Calculated properties

mBEEF run on Au₂ClF₃ (space group C2), C2 chemical order, 38% hetero-pairs (remark: doubtful: it includes the strain energy of another functional's geometry) finished: energy per atom referenced to the C2-ordered phase with 50% unlike pairs = -19.17 meV atom⁻¹
LDA run on Ag₂B₂SSe₃ (space group C2), C2 chemical order, 33% hetero-pairs (remark: doubtful: it includes the strain energy of another functional's geometry) finished: energy per atom referenced to the C2-ordered phase with 50% unlike pairs = 3.338 meV atom⁻¹